First-principles data

We ran r2SCAN-D4/SMD//B3LYP-D4 on the HF-promoted aqueous-phase hydrolysis of the Si-O linkage in the SiF3-OSi(OH)3 cluster representing SiO2 (3 added explicit waters, c(etchant) = 1 mol/L, along the associative path) (remark: this method missed its lab check; the change with temperature is unreliable; another of the molecules may react from a side branch more easily) and found that its log10 of the Eyring rate per bond in s⁻¹ (80 °C, 1 mol/L of etchant) is 6.7.